First-principles data

Formula & Space group & Method & Result & measured \\
\hline
BaSrMgTeO$_{6}$ & No. 216 & r2SCAN shifted to the HSE06 gap & E$_{onset}$ (direct absorption, α = 10/μm) 5.95 eV; direct-transition absorption coefficient α(589 nm) 0.00 per μm; ideal solar conversion efficiency of a 0.5 micron thick PV cell without phonon-assisted absorption 0.0 % & - \\
Pa3SiN6 & Cmc21 & r2SCAN & minimum silicon–nitrogen bond distance d$_{min}$ 1.75 angstrom; minimum protactinium–nitrogen bond distance d$_{min}$ 2.25 angstrom & - \\
strontium disilicide & No. 164 & r2SCAN & modulus of rigidity (G) 39.8 GPa; modulus of elasticity in tension 97.9 GPa; Poisson's ratio (μ) 0.23; D$_{calc}$ 3.39 g/cm³; incompressibility K 57.4 GPa; universal anisotropic index 1.5 & SrSi2 (SrSi2 type, P4332): bulk modulus 50.3 GPa; SrSi2 (phase not stated): density 3.35 g/cm³ (cubic) \\
V6MnRu & Amm2 & r2SCAN & number of 3d electrons per vanadium atom in filled states 4.0; occupied V 3d band center relative to the Fermi level -1.61 eV; number of 3d electrons per manganese atom in filled states 5.9; occupied Mn 3d band center relative to the Fermi level -1.88 eV; number of 4d electrons per ruthenium atom in filled states 7.3; occupied Ru 4d band center relative to the Fermi level -3.28 eV & - \\
Rb$_{4}$AuH$_{2}$F & No. 10 & r2SCAN+rVV10 & E$_{hull}$ 86 meV atom⁻¹; cohesive energy 2.43 eV per atom; D$_{calc}$ 4.07 g/cm³; formation energy with SOC -0.831 eV per atom & - \\
ScHf$_{4}$C$_{3}$N$_{2}$ & No. 166 & r2SCAN & number of 2p electrons per nitrogen atom in filled states 4.2; occupied N 2p band center relative to the Fermi level -4.48 eV & - \\
Ca$_{2}$GdRuO$_{6}$ & No. 7 & r2SCAN shifted to the HSE06 gap & E$_{onset}$ (direct absorption, α = 1/μm) 2.99 eV; computed onset energy in excess of the band gap E$_{g}$ 0.25 eV; E$_{onset}$ (direct absorption, α = 10/μm) 3.07 eV; direct-transition absorption coefficient α(589 nm) 0.00 per μm; ideal solar conversion efficiency of a 0.5 micron thick PV cell without phonon-assisted absorption 4.3 % & - \\
Ba$_{3}$Ga$_{2}$Sb$_{4}$ & No. 12 & r2SCAN+rVV10 & elastic stiffness constant C$_{11}$ 62.1 GPa; elastic stiffness constant C$_{12}$ 21.1 GPa; elastic stiffness constant C$_{13}$ 17.0 GPa; elastic stiffness constant C$_{22}$ 56.6 GPa; elastic stiffness constant C$_{23}$ 35.2 GPa; elastic stiffness constant C$_{33}$ 55.7 GPa & - \\